Computed values

According to HISS, an interstitial H atom near the interface of a Si3N4 layer on Si(111) (within amorphous Si3N4, 3.1 Å off interface 2, attached to 2 Si in charge state q = +1, to 1 Si in charge state q = -1) (remark: one site in one model; one charge is only metastable; includes a wider rearrangement of the stack; the H stays a proton, with its electrons on the stack's own atoms; not converged with the cell's size; the same calculation in HSE06 missed its lab check) has an E_t − E_v (+1/0), Si of 2.15 eV.
At the HSE06 level, an O vacancy with added S near the interface of HfO2 on Si(001) (0.3 Å into the amorphous HfO2 from interface 1, the upper (001) face of Si against HfO2) (remark: one site in one model; a metastable level; this method missed its lab check) shows an E_t − E_v (+1/0), Si of 0.15 eV.